Calculated properties

formula; symmetry; theory; remark; magnetization M [μB per atom]
SrAl2SiO3N2; P212121; r2SCANh; -; 0.0
NaY2Te3; Immm; r2SCAN; -; 0.0
Ni3AlO6; P-3m1; r2SCAN+U; the magnetic order is undecided; 0.3
KSrLaWO6; P42/nnm; HSE06; -; 0.0
HgCd2Te3; Cc; r2SCAN; -; 0.0
Si5Te6; R-3m; r2SCAN+D4; -; 0.0
Sr2Pd4In3; Cmce; r2SCAN; -; 0.0
Ba2ThS4; Pbam; r2SCAN+rVV10; -; 0.0
CaFeSi4O10; P4/ncc; r2SCAN+U; the magnetic order is undecided; 0.2
Ti2Ni3Cu3; Pmm2; r2SCAN; -; 0.0
YNi4P2; P42/mnm; r2SCAN; -; 0.0
GaAlO3; Pna21; r2SCAN+rVV10; -; 0.0